- Bi at the Σ9 (221)[1-10] symmetric tilt grain boundary in bcc Mo, most stable site, one solute atom per 0.89 nm²: r²SCAN nearest Mo neighbor distance of the Bi solute 2.87 Å, QTAIM charge of the Bi solute -0.15 e, V$_{Vor}$(Bi solute) 20.4 Å3